First-principles data

trigonal Se (P3121, trigonal), +3% uniaxial strain along [0001] by r²SCANh → calculated electronic band gap 1.2 eV; vs lab value: unstrained Se (hexagonal, P3121): band gap 1.74 eV (300 K, direct)
Al2Mg2S3Te2 (P-3m1, trigonal), -2.4% biaxial strain in the (0001) plane, other dimensions held by HSE06+D3 → calculated electronic band gap 2.7 eV